Compound  Symmetry  Case  Method  Distance from the O atom to its nearest neighbour, S (charge 0) [Å]  Distance from the O atom to its nearest neighbour, Hf (charge -2) [Å]
1T-hafnium disulfide  P-3m1, trigonal  O_i center  r²SCAN+rVV10  1.84  1.96